Calculated properties

Formula	Case	Functional	Remark	Result
single Ca atom on freestanding 1H-WS₂ monolayer with one S vacancy in the top S layer	landing site when arriving from above	r2SCAN+rVV10	this method missed its lab check	height above the sheet's mid-plane 2.54 Å
gaseous Au(NH3)⁻	in loosely held pieces, anion of: amminegold	ωB97M-V//ωB97X-D3(BJ)	-	ground-state spin multiplicity 1